compound & space group & system & theory & remark & result \\
\hline
Cd3SeTe2 & I-4m2 & -3.6% uniaxial strain along [100], other dimensions held & r²SCAN & - & theoretical direct band gap 1.000 eV \\
WMoS2Se2 & P3m1 & -1.2% biaxial strain in the (0001) plane & PBE+D3(BJ) & doubtful: the gap is so narrow that the bands may be inverted & effective mass of electrons 0.68 mₑ \\